Simulation summary

At the r2SCAN level, ZnTiN2 (Cm) shows a magnetization M of 0.00 μ_B/atom.